First-principles data

low-density a-InGaZnO<sub>4</sub> (ρ = 5.53 g/cm³), O atom (bonded to 2 In and 1 Zn; 3.08 Å from the defect) at an O vacancy holding one H (charge -1; as H on metal; the missing O was bonded to 2 In and 1 Ga; nearest metals In at 1.4 Å, In at 2.1 Å, Ga at 2.7 Å, Ga at 3.2 Å and Zn at 3.2 Å); HSE06 on r2SCAN geometries (remark: such values missed their lab check; a learned potential made the glass; it may ionize in a larger cell; metals trap two of the electrons, and in HSE06 such forms are almost never as stable as charge +1); quadrupole coupling C_Q of ¹⁷O: 5.16 MHz